DFT results

β-Si3N4 (space group P63/m), interstitial N, charge -2, spin 1/2, about C1 symmetry, nucleus: Si with 5 N at 1.76 to 1.86 Å, 1.76 Å from the atom with the most spin / DD-PBE0 on HSE06 geometries (remark: this charge is never the stable one; the isotropic part lacks core polarization) / isotropic ²⁹Si hyperfine parameter A_iso: 28.6 MHz / anisotropic ²⁹Si hyperfine constant b (A∥ = a + 2b): -0.70 MHz
4H-carborundum, Ti at the Si position, 4H polytype, charge -1, spin 1/2, on the quasi-cubic site of Si, about C1 symmetry, nucleus: Si with 4 C at 1.84 to 1.90 Å, 3.18 Å from the atom with the most spin, the lower in isotropic coupling's size of 2 such / HSE06 (remark: not fully relaxed; sensitive to the k-mesh; the isotropic part lacks core polarization) / isotropic ²⁹Si hyperfine parameter A_iso: -26.4 MHz / anisotropic ²⁹Si hyperfine constant b (A∥ = a + 2b): -1.05 MHz
elemental silicon-I, Cu at an interstitial site next to a substitutional Zn dopant, charge +1, spin 1, about C3v symmetry, nucleus: Si with 4 Si at 2.35 to 2.38 Å and 1 Cu at 2.55 Å, 2.35 Å from the atom with the most spin, mean of 3 alike / PBEsol on HSE06 geometries (remark: the ground state is unsure; probably depends on the cell's size; the isotropic part lacks core polarization) / isotropic ²⁹Si hyperfine parameter A_iso: 2.07 MHz / anisotropic ²⁹Si hyperfine constant b (A∥ = a + 2b): -0.85 MHz
monoclinic HfO2 (space group P21/c), Si on Hf's site next to interstitial O, charge +1, spin 1/2, about C1 symmetry, nucleus: Si with 6 O at 1.72 to 1.88 Å, part of the defect, 1.83 Å from the atom with the most spin / PBEsol on HSE06 geometries (remark: the isotropic part lacks core polarization) / isotropic ²⁹Si hyperfine parameter A_iso: 16.5 MHz / anisotropic ²⁹Si hyperfine constant b (A∥ = a + 2b): -0.43 MHz